{"formula": "rhombohedral Al7 As3 P2 Sb2", "sg": "#160", "xc": "GFN1-xTB (tight binding)", "average volume per atom [Å³/atom]": 22.5}
{"formula": "BSiAsN4", "sg": "R3", "xc": "DFT (PBEsol)", "average volume per atom [Å³/atom]": 13.1}
{"formula": "RhAl3", "sg": "Cmcm", "xc": "SevenNet-0 (machine-learned potential)", "average volume per atom [Å³/atom]": 14.9}
{"formula": "trigonal Sb4 Se7 Sn1", "sg": "#164", "xc": "rVV10", "average volume per atom [Å³/atom]": 28.2}
{"formula": "orthorhombic Ag1 Hf1 Pd3 Zr1", "sg": "#44", "xc": "DFT (PBEsol)", "average volume per atom [Å³/atom]": 17.0}
{"formula": "monoclinic Ag1 Br8 Cu1 Ga2", "sg": "#5", "case": "under an applied pressure of 4.5 GPa", "xc": "DFT (r2SCAN)", "average volume per atom [Å³/atom]": 25.5}
{"formula": "hexagonal C1 Mo1 Zr2", "sg": "#187", "xc": "DFT (r2SCAN)", "average volume per atom [Å³/atom]": 16.8}
{"formula": "orthorhombic ordered Ge0.5Sn0.5", "sg": "#51", "xc": "WC", "average volume per atom [Å³/atom]": 29.3}
{"formula": "orthorhombic Al1 Cd2", "sg": "#65", "xc": "r2SCAN+rVV10", "average volume per atom [Å³/atom]": 19.9}
{"formula": "CaMgAu2Al", "sg": "I-4m2", "xc": "MACE-MPA-0 (machine-learned potential)", "average volume per atom [Å³/atom]": 21.6}
{"formula": "orthorhombic C1 N3 Nb4", "sg": "#38", "xc": "DFT (r2SCAN)", "average volume per atom [Å³/atom]": 11.0}
{"formula": "orthorhombic Bi2 Sn1 Sr2", "sg": "#36", "xc": "DFT (PBEsol)", "average volume per atom [Å³/atom]": 35.1}